Calculated properties

Task: estimate the HSE06@PBE result for the (010) face of alumotantite (AlTaO<sub>4</sub>) (5.6 Å thick).
Answer: calculated band gap 6.34 eV

Q: What does DFT-PBEsol give for Pb2ZrHfO6 (space group Pmm2)?
A: The lattice constant a is 4.111 Å, the lattice constant b is 8.223 Å, the lattice constant c is 4.218 Å, the density is 9.086 g/cm³, the mean distance to the nearest neighbour is 2.131 Å and the mean distance from Hf to its 5 nearest neighbours is 2.058 Å.

Q: What does TPSS give for a (110)-oriented ordered PbTe<sub>0.5</sub>S<sub>0.5</sub> surface (space group P4/mmm, No. 123) (6.3 Å thick) (remark: doubtful: it includes the strain energy of another functional's geometry)?
A: The surface energy is 0.07 J/m².

Task: estimate the optB88-vdW result for rock-salt MnO (space group Fm-3m, No. 225) (remark: not the ground state).
Answer: magnetic moment 2.36 μB per atom

Q: What does SevenNet-0 (machine-learned potential) give for the V<sub>Se</sub><sup>0</sup> defect (next to 3 Ta) in TaSnSe<sub>4</sub> (space group P-3m1, No. 164) (24-site supercell, all Δμ = 0 relative to the elemental phases) (remark: doubtful: it includes the strain energy of another functional's geometry)?
A: The formation energy is 1.89 eV.

Q: What does DFT-PBE give for CuIn5S4Se4 (space group Cmm2)?
A: The calculated gap between filled and empty levels is 0.101 eV.

Q: What does DFT-r2SCAN give for the Ar<sub>i</sub><sup>0</sup> defect in ordered In<sub>0.75</sub>Al<sub>0.25</sub>N (space group Pm, No. 6) (32-site supercell, all Δμ = 0 relative to the elemental phases)?
A: The formation energy is 6.05 eV.

Q: What does DFT (LDA) give for MgInAl<sub>2</sub>Si<sub>2</sub> (space group Pmn2<sub>1</sub>, No. 31)?
A: The lattice constant a is 4.001 Å, the lattice constant b is 7.287 Å, the lattice constant c is 7.519 Å, the density is 3.776 g/cm³, the mean distance to the nearest neighbour is 2.639 Å and the shortest distance between two atoms is 2.524 Å.

Q: What does DFT-PBEsol give for a (010)-oriented ordered Ta<sub>0.25</sub>Nb<sub>0.75</sub>As<sub>0.25</sub>P<sub>0.75</sub> surface (space group Cm, No. 8) (6.7 Å thick)?
A: The work function is 4.70 eV.

Task: estimate the DFT-PBEsol result for D0c Pt<sub>3</sub>Al.
Answer: density of states within about 0.4 eV of the Fermi level 0.510 states/eV per atom

Q: What does DFT-PBE give for the (11-20) surface of Sn2GeSi (space group R3m) (8.7 Å film, hydrogen-capped)?
A: The distance between the film's outermost nuclei other than H is 6.510 Å and the shortest distance between two atoms other than H is 2.607 Å.

Q: What does EAM (force field) give for CoAg (space group P4/nmm, No. 129)?
A: The volume is 14.2 Å³ per atom.